Simulation summary

When a surface W atom (bonded to H and 10 W; level with the adsorbate-free surface's top heavy atom; one of 2 alike) beside reacted PhSH (split into C6H5S (on W) and H (on W)) on bare W(110) (coverage 0.88 per nm²) is calculated with RPBE ΔSCF on r2SCAN+rVV10 geometries (remark: its lab check passed, but had no case like this; other products may be lower), the core-level W 4f7/2 binding energy (from the Fermi level, calibrated to one measured line) is 31.17 eV and the core-level W 4f7/2 binding-energy shift (relative to the substrate's own line) is -0.22 eV.